First-principles data

At the r2SCAN+U shifted to the HSE06 gap level, monoclinic KPb2UBr8 (P2/m, #10) shows a refractive index at 589 nm (at 43° from c) of 2.01, a refractive index at 589 nm (along b) of 2.07 and a refractive index at 589 nm (at 44° from a) of 2.09. At the r2SCAN+rVV10 shifted to the HSE06 gap level, Ca6As2PN (P21/c) shows a refractive index at 589 nm (at 59° from a) of 3.20, a refractive index at 589 nm (at 24° from c) of 3.27 and a refractive index at 589 nm (along b) of 3.41. At the r2SCAN+U shifted to the HSE06 gap level, monoclinic MnRhPuO6 (C2/c, #15) shows a refractive index at 589 nm (at 10° from c) of 2.73, a refractive index at 589 nm (nearly perpendicular to the bc plane) of 2.96 and a refractive index at 589 nm (along b) of 3.82. At the r2SCAN+rVV10 shifted to the HSE06 gap level, SrSnSeS (Pmm2, #25) shows a refractive index at 589 nm (along a) of 3.31, a refractive index at 589 nm (along b) of 4.47 and a refractive index at 589 nm (along c) of 3.07. According to r2SCAN shifted to the HSE06 gap, Ca<sub>5</sub>Ge<sub>2</sub>N<sub>6</sub> (C2/m, #12) has a refractive index at 589 nm (at 34° from c) of 2.24, a refractive index at 589 nm (at 41° from a) of 2.32 and a refractive index at 589 nm (along b) of 2.33. At the r2SCAN+U shifted to the HSE06 gap level, KZnFeF<sub>6</sub> (Imma, #74) shows a refractive index at 589 nm (along a) of 1.47, a refractive index at 589 nm (along b) of 1.45 and a refractive index at 589 nm (along c) of 1.46. According to r2SCAN+rVV10 shifted to the HSE06 gap, Rb<sub>5</sub>PtO<sub>2</sub>Se (P4/mmm, #123) has a refractive index at 589 nm (across c) of 1.86 and a refractive index at 589 nm (along c) of 2.00. According to r2SCAN+rVV10 shifted to the HSE06 gap, SrSnGe<sub>2</sub>S<sub>6</sub> (C2/c, #15) has a refractive index at 589 nm (at 31° from a) of 2.71, a refractive index at 589 nm (along b) of 2.76 and a refractive index at 589 nm (at 14° from c) of 3.09. According to r2SCAN shifted to the HSE06 gap, La5CuTi2O7S5 (Pnma) has a refractive index at 589 nm (along a) of 2.49, a refractive index at 589 nm (along b) of 2.57 and a refractive index at 589 nm (along c) of 2.66. At the r2SCAN shifted to the HSE06 gap level, Ca<sub>2</sub>ZrO<sub>4</sub> (Pbam, #55) shows a refractive index at 589 nm (along a) of 1.93, a refractive index at 589 nm (along b) of 1.93 and a refractive index at 589 nm (along c) of 1.97. According to r2SCAN+rVV10 shifted to the HSE06 gap, RbCdPuS<sub>3</sub> (P2<sub>1</sub>/m, #11) has a refractive index at 589 nm (at 34° from a) of 2.09, a refractive index at 589 nm (at 50° from c) of 2.37 and a refractive index at 589 nm (along b) of 2.42. At the r2SCAN+rVV10 shifted to the HSE06 gap level, ErSI (Pmmn, #59) shows a refractive index at 589 nm (along a) of 2.35, a refractive index at 589 nm (along b) of 2.27 and a refractive index at 589 nm (along c) of 2.23. At the r2SCAN shifted to the HSE06 gap level, Rb<sub>2</sub>AuF<sub>5</sub> (P4/mmm, #123) shows a refractive index at 589 nm (across c) of 1.57 and a refractive index at 589 nm (along c) of 1.45. According to r2SCAN shifted to the HSE06 gap, Zn<sub>2</sub>GeAs<sub>4</sub> (Pnma, #62) has a refractive index at 589 nm (along a) of 4.49, a refractive index at 589 nm (along b) of 3.89 and a refractive index at 589 nm (along c) of 4.35. According to r2SCAN shifted to the HSE06 gap+SOC, FrAuPo (Pmma) has a refractive index at 589 nm (along a) of 3.72, a refractive index at 589 nm (along b) of 2.40 and a refractive index at 589 nm (along c) of 4.17. At the r2SCAN+U shifted to the HSE06 gap level, Pr2NiO4 (P42/ncm) shows a refractive index at 589 nm (across c) of 2.15 and a refractive index at 589 nm (along c) of 2.23.